Simulation summary

Rh(111) (clean), band of the bend of CH bonded to two C and Rh (mixed with the C-C stretch of CH bonded to two C and Rh; the 3rd highest in wavenumber of 6 such; 2 modes per cell) at the reacting site after the step RuCp2 → Ru(C5H5)* + C5H5*, 1.0 nm² cell by DFT (PBEsol) (remark: not checked against measurements; the product may have lower forms) -> absolute IR intensity A per cell (E-field perpendicular to the surface) 0.7 km/mol
product complex of the gas-phase abstraction Ru(C2H5)Cp(CO)2 + O → Ru(C2H4)Cp(CO)2 + OH, triplet by ωB97X-D3(BJ) -> entropy minus the summed entropies of the isolated reactants, all at 1 bar and 298 K -106.5 J/(mol K), bond length d_Ru–O of the additional bond between the two reacting species 2.02 Å, Ru-O Mayer bond order (extra bond between the reactants) 0.76, net charge of the first reactant fragment from Hirshfeld population analysis 0.43 e, spin density summed over the first reactant's atoms 1.92
short-circuited Rh(110)/Pca2_1-HfO2(001)/Rh(110) heterostructure, 8 cation planes thick, fcc Rh strained to fit the film, abrupt single-domain model, polarization counted from cubic fluorite, polarized from bottom to top, with one O moved from the film's outermost layer into the electrode at the top interface, one per 79 Å², neutral cell, planes counted from the interface that the polarization points away from by r2SCAN+rVV10 (remark: not checked against measurements) -> layer-averaged cation Bader charge (cation layer 1) 2.58 e, layer-averaged cation Bader charge (cation layer 2) 2.65 e, layer-averaged cation Bader charge (cation layer 3) 2.65 e, layer-averaged cation Bader charge (cation layer 4) 2.66 e, layer-averaged cation Bader charge (cation layer 5) 2.66 e, layer-averaged cation Bader charge (cation layer 6) 2.66 e
monoclinic HfO2 (space group P21/c), Al on Hf's site next to a vacancy of O, on the O site with 4 Hf neighbours at a mean 2.20 Å, net spin 1 μB at charge 0 and 0 μB at charge -1, in a metastable form at charge 0 by r2SCAN meta-GGA (remark: the host also self-traps holes; such values missed their lab check) -> emission linewidth at 0 K for hole capture by the -1 charge state 0.48 eV
amorphous In-Ga-Zn-O (In:Ga:Zn = 2:1:1), O atom (bonded to 1 In, 2 Ga and 1 Zn; to 2 Ga and 1 Zn without the defect; 3.09 Å from the defect) at interstitial H (charge +1; as a hydroxyl; nearest metals Ga at 2.4 Å, Ga at 2.6 Å, Ga at 2.8 Å, In at 3.1 Å and Zn at 3.1 Å) by r2SCAN meta-GGA (remark: not checked against measurements; a learned potential made the glass; without the cell's charged background, about 0.2 eV higher per unit of positive charge; with the core hole its sign may differ) -> initial-state O 1s core-level binding energy shift relative to the O average in the defect-free film 0.93 eV, initial-state contribution to the O 1s binding energy shift, referenced to the same atom with no defect present 0.17 eV
SiO2-on-GaN heterostructure with (1-100) substrate orientation, Ga atom (bonded to 3 N at 1.85 to 1.88 Å; 2.3 Å from the defect's centre; 1.0 Å into the GaN from the interface) at a Ga dangling bond (backed by three N) with added H (charge +2; 0.3 Å into the amorphous SiO2 from the interface) in a stack by HSE06 ΔSCF (remark: atoms' shifts narrowly missed their lab check; one small model of the interface; the passivant doesn't stay bonded at the defect; a bond of the stack has broken; the defect has rebonded away from its first site) -> Ga 2p CLS vs. the mean BE in the defect-free GaN interior 2.21 eV
adsorbed SF6 on bare Al(111), coverage 0.91 per nm², reacted: split into SF3 (unbound) and 3 × F (on Al), 3 S-F bonds opened by r2SCAN+rVV10 (remark: this method missed its lab check; other products may be lower) -> E_ads for reactive adsorption from the gas phase (negative if exothermic) -4.76 eV
migration of O interstitials along the (113) twin boundary in TiSi2 with the C54 structure, with a the shortest axis and c the longest by DFT (PBEsol) (remark: not checked against measurements) -> E_m along [1-10] 1.72 eV, in-plane hopping barrier perpendicular to [1-10] 1.72 eV, lowest-direction migration energy relative to bulk 1.36 eV, migration barrier in the easiest direction minus the bulk's, plus the segregation energy -0.69 eV